Simulation summary

At the PET-OMAD-S (machine-learned potential) level, Zn6Mg6Ca (No. 191) shows a bulk modulus of 51 GPa. At the PET-OMat-S (machine-learned potential) level, Ni6Sc4SiGe (No. 164) shows a bulk modulus of 135 GPa.